Calculated properties

PBEsol+D3 run on LiBC5 (space group Amm2), (010) surface, 11.5 Å film finished: conduction band minimum below the vacuum level = 4.78 eV